At the r2SCAN+rVV10 level, a substrate-free HfO2 film 5 cation layers thick, cut parallel to the (111) plane of the non-polar Pbcn crystal (hkl for a 4.9 × 5.7 × 5.2 Å cell, ε_biax = +1.5%, bare) (remark: not checked against measurements) shows a mean Bader charge of the cations in cation layer 1, counted inward from the surface and averaged over the two faces of 2.61 e, a mean Bader charge of the cations in cation layer 2, counted inward from the surface and averaged over the two faces of 2.67 e and a mean Bader charge of the cations in cation layer 3, counted inward from the surface and averaged over the two faces of 2.67 e.